DFT results

NiAl3Ge3 in P-3m1 by r²SCAN -> volume 18.5 Å³/atom
NbVMn4 in P1 by r²SCAN -> volume 14.1 Å³/atom
Cu3Sb2 in Pnma by r²SCAN+rVV10 -> volume 17.5 Å³/atom
CsKCoH3 in P-1 by r²SCAN -> volume 22.9 Å³/atom
Li4CoFeS4 in Pm by r²SCAN -> volume 17.4 Å³/atom
Ga5TiO4 in C2/m by r²SCAN -> volume 14.5 Å³/atom
Fe2Co3Sn in P4/nmm by r²SCAN -> volume 12.7 Å³/atom
TaNb2Se5 in Cmcm by r²SCAN+rVV10 -> volume 21.2 Å³/atom
NaMnCuAsTe in P3m1 by r²SCAN -> volume 22.6 Å³/atom
NiMnHTeO6 in P21 by r²SCAN+U -> volume 9.9 Å³/atom
Ti2RuSi in P31m, spin-paired calculation by r²SCAN -> volume 14.8 Å³/atom
Ba2Sc2Te5 in C2/m by r²SCAN -> volume 34.7 Å³/atom